First-principles data

Within PBEsol, the band of the Si-Si stretch of Si bonded to two Cl and two Si (mixed with the symmetric Si-Cl stretch of Cl bonded to Si; the higher in wavenumber of 2 such; one mode per cell) at the reacting site after the step SiCl2(g) → SiCl2* (at the two atoms of one dimer (bare Si and bare Si)) on clean Si(001)-2×1 (2.4 nm² cell) (remark: not checked against measurements; the product may have lower forms) is found to have an infrared intensity I_⊥ (per cell, field perpendicular to the surface plane) of 65 km/mol.